Simulation summary

MgCd$_{3}$Zn$_{3}$Se$_{7}$ in R3m, +4.5% biaxial strain in the (0001) plane, other dimensions held / LDA / electron band mass: 0.07 m₀
Ge$_{5}$Si$_{7}$ in P3m1 / PBE / electron band mass: 0.31 m₀